DFT results

1. Sr4AgZn [P4/mmm]: r²SCAN occupation n_4d per Ag atom 9.9, centroid of the occupied Ag 4d PDOS (E_F = 0) -4.84 eV, occupation n_3d per Zn atom 10, centroid of the occupied Zn 3d PDOS (E_F = 0) -7.17 eV
2. monoclinic RhIrGe4 [C2/c, No. 15]: r²SCAN occupation n_4d per Rh atom 8.4, centroid of the occupied Rh 4d PDOS (E_F = 0) -2.93 eV, occupation n_5d per Ir atom 8.1, centroid of the occupied Ir 5d PDOS (E_F = 0) -3.15 eV, occupation n_4s per Ge atom 1.4, centroid of the occupied Ge 4s PDOS (E_F = 0) -8.79 eV
3. tetragonal BaAuIn2Sn [I4mm, No. 107]: r²SCAN occupation n_5p per Ba atom 6.0, centroid of the occupied Ba 5p PDOS (E_F = 0) -14.00 eV, occupation n_5d per Au atom 9.6, centroid of the occupied Au 5d PDOS (E_F = 0) -4.88 eV, occupation n_5s per In atom 1.3, centroid of the occupied In 5s PDOS (E_F = 0) -5.30 eV
4. tetragonal Ni12Al3Sn [P4/mmm, No. 123]: r²SCAN occupation n_5p per Sn atom 2.9, centroid of the occupied Sn 5p PDOS (E_F = 0) -4.70 eV
5. BaCa2LaAu [P4/mmm]: r²SCAN occupation n_5p per Ba atom 6.0, centroid of the occupied Ba 5p PDOS (E_F = 0) -14.62 eV, occupation n_5d per La atom 2.6, centroid of the occupied La 5d PDOS (E_F = 0) -1.28 eV, occupation n_4f per La atom 0.1, centroid of the occupied La 4f PDOS (E_F = 0) -1.82 eV
6. PtI3Br [Cc]: r²SCAN+rVV10 occupation n_5d per Pt atom 8.5, centre of gravity of the occupied Pt 5d states with respect to the top of the valence band -4.02 eV, occupation n_5p per I atom 5.0, centre of gravity of the occupied I 5p states with respect to the top of the valence band -2.47 eV, occupation n_4p per Br atom 5.4, centre of gravity of the occupied Br 4p states with respect to the top of the valence band -1.89 eV
7. LaCu3Au2 [P6/mmm]: r²SCAN occupation n_5d per Au atom 9.6, centroid of the occupied Au 5d PDOS (E_F = 0) -5.24 eV
8. Nb2V4Zn3C3 [C2/c]: r²SCAN occupation n_4d per Nb atom 4.3, centroid of the occupied Nb 4d PDOS (E_F = 0) -2.77 eV, occupation n_3d per V atom 4.0, centroid of the occupied V 3d PDOS (E_F = 0) -2.51 eV, occupation n_3d per Zn atom 9.9, centroid of the occupied Zn 3d PDOS (E_F = 0) -7.21 eV